Simulation summary

Compound; Space group; Case; Theory; Remark; Result
Ta; Im-3m; Sc on Ta's site at the 1/2⟨111⟩ screw dislocation, Burgers vector 1/2⟨111⟩, line along ⟨111⟩, one defect per 8.5 Å of line; r²SCAN on PBEsol geometries; this method missed its lab check; binding energy to the dislocation (positive if they attract) 0.24 eV
non-crystalline HfO2 on top of a single WSe2 monolayer; -; "O vacancy (charge 0; 1.5 Å into the amorphous HfO2 from the interface; nearest its centre are Hf at 1.9 Å, Hf at 2.0 Å and O at 2.1 Å) in a stack"; PBEsol on HSE06+D3(BJ) geometries; "atoms' shifts narrowly missed their lab check; one small model of the interface"; "initial-state Hf 4f binding-energy shift caused by the defect (one atom 1.9 Å from the defect's centre) -0.13 eV; initial-state Hf 4f binding-energy shift caused by the defect (one atom 2.0 Å from the defect's centre) 0.10 eV; initial-state O 1s binding-energy shift caused by the defect (one atom 2.1 Å from the defect's centre) 0.81 eV; initial-state Hf 4f binding-energy shift caused by the defect (one atom 2.1 Å from the defect's centre) -0.08 eV; initial-state O 1s binding-energy shift caused by the defect (one atom 2.5 Å from the defect's centre) 0.07 eV; initial-state O 1s binding-energy shift caused by the defect (one atom 2.6 Å from the defect's centre) 0.11 eV"
quartz (O2Si); P3221, No. 154; Ga–Ge complex (Ga(Si)–Ge(Si)), charge 0, spin 1/2, about C1 symmetry, nucleus: Si with 4 O at 1.59 to 1.62 Å, 3.52 Å from the atom with the most spin; DD-PBE0 on HSE06 geometries; HSE06, which gave the structure, may spread the hole too far; net spin on the atom (in its Voronoi cell) 0.000 electrons
CH3CH2I* → CH3CHI* + H* on Ru(0001) with 2.9 trimethylenemethane units per nm² preadsorbed; -; 1.02 nm² cell, tmm: trimethylenemethane; RPBE//rev-vdW-DF2; not checked against measurements; reaction energy (each species adsorbed separately) 2.08 eV
AlN (P63mc) with Te on 6.25% of the N sites (3.0×10²¹ cm⁻³); -; periodic array of neutral dopants, at the undoped r2SCAN lattice, no spin-orbit coupling; DFT-r2SCAN; "not checked against measurements; the structure may be peculiar to so small a cell"; "mean energy of the majority-spin Te p level in the valence band (above the valence band edge) -0.11 eV; bottom of the majority-spin Te p level in the valence band (above the valence band edge) -0.65 eV; top of the majority-spin Te p level in the valence band (above the valence band edge) 0.24 eV; filling of the majority-spin Te p level in the valence band 100 %; share on Te of the majority-spin Te p level in the valence band 41 %"
lone cadmium atom on a free-standing one-layer 1T-TiS2 membrane with one missing S atom in the top face; -; -; HSE06+rVV10 on r²SCAN+rVV10 geometries; the same calculation in r2SCAN+rVV10 missed its lab check; "binding energy (at its deepest site, against the free atom, positive if bound) 1.11 eV; energy relative to the free atom (at the transition state for passing through) 1.38 eV; energy relative to an adatom on the pristine sheet (at its deepest site) -0.74 eV; energy relative to an adatom on the pristine sheet (at the transition state for passing through) 1.75 eV"
near-interface oxygen vacancy in a-ZrO2/a-Al2O3; -; 2.0 Å into the amorphous ZrO2 from interface 1, at a site bonded to 3 Zr; DFT-HSE06; "one site in one model; a metastable level; the glass itself may hold the carrier; a nearby site is lower; a lower state of another sort isn't counted; this method missed its lab check; includes rebonding"; "vertical level above valence band of amorphous ZrO2 (charge +1 to 0) 5.14 eV; relaxation energy after the vertical transition (charge +1 to 0) 0.93 eV; vertical level above valence band of amorphous ZrO2 (charge 0 to +1) 3.06 eV; relaxation energy after the vertical transition (charge 0 to +1) 1.14 eV; mass-weighted displacement ΔQ between the charge states (+1/0) 9.0 amu^½ Å"
C; Fd-3m; N on C's site next to Si on C's site, charge 0, spin 1/2, about Cs symmetry, nucleus: Si with 1 N at 1.65 Å and 3 C at 1.73 to 1.74 Å, part of the defect, 2.7 Å from the atom with the most spin; PBEsol on HSE06 geometries; the isotropic part lacks core polarization; "isotropic ²⁹Si hyperfine coupling a -0.03 MHz; axial ²⁹Si hyperfine coupling b (A∥ = a + 2b) -0.59 MHz"
Bi_6 cluster on the clean GaAs(110) surface; -; lowest form found, unreacted with the surface; r²SCAN+rVV10; this method missed its lab check; "binding energy per atom against isolated adatoms (positive if bound) 0.82 eV; energy to detach one atom as an isolated adatom 1.30 eV; binding energy per atom against free atoms (positive if bound) 2.59 eV; energy to split into adsorbed clusters of 4 and 2 atoms 1.09 eV; energy to split into adsorbed clusters of 3 and 3 atoms 1.80 eV"
reaction 2 Mo(C6H6)2(g) + 1/2 (CH3)2NNH2(g) → Mo2N(s) + 4 C6H6(g) + CH4(g); -; -; r²SCAN+rVV10//rev-vdW-DF2; this method missed its lab check, putting depositions too far uphill; "electronic reaction energy -4.90 eV; reaction free energy with each gas at 1 bar (200 °C) -6.85 eV; reaction free energy with each gas at 1 bar (300 °C) -7.24 eV; reaction free energy with each gas at 1 bar (400 °C) -7.62 eV"
(001)Si/SiO2 structure; -; "Si atom (bonded to 3 O at 1.62 to 1.65 Å and 1 C at 1.83 Å; bonded to the added C; 3.2 Å into the amorphous SiO2 from the interface) at a Si dangling bond (backed by three O) with added CH3 (charge 0; 2.8 Å into the amorphous SiO2 from the interface) in a stack"; PBEsol ΔSCF on HSE06 geometries; "atoms' shifts narrowly missed their lab check; one small model of the interface; the frozen core made Si's shifts 12% too large in test molecules"; "core-level Si 2p binding-energy shift (relative to the same atom without the defect) -0.28 eV; initial-state part of the Si 2p shift (relative to the same atom without the defect) -0.19 eV; final-state (screening) part of the Si 2p shift (relative to the same atom without the defect) -0.09 eV"
breaking of the Si-O bond in a cluster model of SiO2, Si(OH)F2-OSiH3, on reaction with OH⁻ in the aqueous phase; -; 6 further explicit waters, etchant at 1 mol/L, associative path; PBE0-D3(BJ)/SMD//B3LYP-D4; this method missed its lab check; "Gibbs energy barrier at 25 °C (largest rise from the reactants or any minimum reached first) 54.5 kJ/mol; log10 of the Eyring rate per bond in s⁻¹ (25 °C, 1 mol/L of etchant) 3.2"
bilayer of H-MoSeTe (Se-Mo-Te from the bottom) midway between AbA BaB and AbA CbC stacking; -; sites lettered from the bottom, anions in capitals; rev-vdW-DF2; "not checked against measurements; sensitive to the choice of valence shells"; "energy relative to AbA BaB stacking 31.70 meV per unit cell; interlayer spacing between the facing atomic planes 3.437 Å"
gas-phase protonolysis Al(CH3CH(CH3)O)(CH3)(OH) + H2O → Al(CH3CH(CH3)O)(OH)2 + CH4; -; -; transition-state theory with Eckart tunneling on ωB97M-V//ωB97X-D3(BJ); this method missed its lab check on rates; "log10 of the rate constant in cm³ molecule⁻¹ s⁻¹ (100 °C, high-pressure limit) -14.1; log10 of the rate constant in cm³ molecule⁻¹ s⁻¹ (200 °C, high-pressure limit) -14.0; log10 of the rate constant in cm³ molecule⁻¹ s⁻¹ (300 °C, high-pressure limit) -13.9; log10 of the rate constant in cm³ molecule⁻¹ s⁻¹ (400 °C, high-pressure limit) -13.8"
near-interface oxygen vacancy in a-La2O3/a-SiO2; -; 4.6 Å into the amorphous SiO2 from interface 2, at a site bonded to 2 Si; DFT-HSE06; "one site in one model; this method missed its lab check"; "transition level above valence band of amorphous La2O3 (0/-2) 4.55 eV; transition level below conduction band of amorphous La2O3 (0/-2) 0.18 eV; transition level above valence band of amorphous SiO2 (0/-2) 6.76 eV; transition level below conduction band of amorphous SiO2 (0/-2) 0.71 eV"
GaP; F-43m; In on Ga's site at the perfect screw dislocation, Burgers vector 1/2⟨110⟩, line along ⟨110⟩, core structure: glide set, reconstructed with a double period, one defect per 15.4 Å of line; dielectric-dependent r²SCAN hybrid on r²SCAN geometries; the same calculation in r2SCAN missed its lab check in Si; binding energy to the dislocation (positive if they attract, charge 0) 0.33 eV
reactant complex of the gas-phase oxidative addition Rh(acac) + HBr → RhH(acac)Br; -; "triplet; acac: acetylacetonate"; PBE0-D3(BJ)//ωB97X-D3(BJ); "not checked against measurements; a ground state's spin is unsure"; enthalpy at 298 K relative to the separated reactants -64.3 kJ/mol
amorphous In2O3; -; "In atom (bonded to 5 O; 3.98 Å from the defect) at an O vacancy with one H 2.8 Å away (charge -1; as H on metal; the missing O was bonded to 4 In; the metals nearest to the vacant site are In at 1.8 Å, In at 2.1 Å, In at 2.1 Å, In at 2.6 Å and In at 3.7 Å)"; HSE06 on r²SCAN geometries; "such values missed their lab check, which had only other elements; a learned potential made the glass; it may ionize in a larger cell; metals trap two of the electrons, and in HSE06 such forms are almost never as stable as charge +1"; quadrupole coupling C_Q of ¹¹⁵In 135 MHz
an O vacancy with added H near the interface of amorphous Al2O3 on amorphous InGa3Zn2O8; -; 2.0 Å into the amorphous Al2O3 from interface 1; DFT-HSE06; "one site in one model; the defect moves or rebonds away from this site; an unsure charge correction; a lower structure may be missing; the passivant doesn't stay bonded at the defect; includes a wider rearrangement of the stack; not checked against measurements"; "binding energy (positive if bound) relative to a free H atom (Fermi level at the VBM of amorphous InGa3Zn2O8) 5.62 eV; binding energy (positive if bound) relative to a free H atom (Fermi level at mid-gap of amorphous InGa3Zn2O8) 4.19 eV; binding energy (positive if bound) relative to a free H atom (Fermi level at the CBM of amorphous InGa3Zn2O8) 2.76 eV"
c-BN; -; Ni atom occupying a B lattice site (Ni(B)), charge +1, spin 1, about Cs symmetry, nucleus: Ni with 4 N at 1.77 Å, part of the defect and with the most spin; PBEsol on HSE06 geometries; not checked against measurements; quadrupole coupling eQVzz/h of ⁶¹Ni 42.9 MHz
non-crystalline In–Ga–Zn oxide with [In]:[Ga]:[Zn] = 1:4:1; -; "O vacancy (charge +1; the missing O was bonded to 2 Ga and 1 Zn; nearest metals Ga at 1.7 Å, Ga at 2.5 Å, Zn at 2.6 Å, Ga at 2.9 Å and Ga at 3.5 Å)"; DFT-HSE06; "not checked against measurements; a learned potential made the glass; it may ionize in a larger cell"; energy relative to the mean of the two neighbouring charge states (positive if this form is never stable) 0.51 eV
the reaction AlH3(N(CH3)3)* → AlH2(N(CH3)3)* + H* on Al/Ir-terminated IrAl(110) precovered with 6.8 Cl per nm²; -; 1.02 nm² cell; RPBE//rev-vdW-DF2; "the saddle has no imaginary mode on a rigid slab; any barrier to entering the layer is left out"; energy of the transition state relative to the gas-phase reactant -1.80 eV
NbN; P-6m2; dissolved Ge, rich limits set by the pure elements or spontaneous vacancies, ignoring other compounds; PBEsol on r²SCAN geometries; "the same calculation in r2SCAN missed its lab check; this route is in doubt"; "equilibrium activation energy of diffusion by N vacancies, from its most stable site (Nb-rich) 5.18 eV; equilibrium activation energy of diffusion by N vacancies, from its most stable site (N-rich) 12.54 eV"
m-HfO2; -; Ta–H complex (Ta(Hf)–H(i)), net spin 1 μB at charge -1 and 2 μB at charge -2, in a metastable form at charge -1; DD-r²SCAN + one-dimensional multiphonon theory with HSE06 coupling; "the pair isn't bound at some charges; such values missed their lab check badly, and real capture can be far faster"; direct multiphonon capture cross-section at 300 K (electron capture at charge -1) 4.1e-16 cm²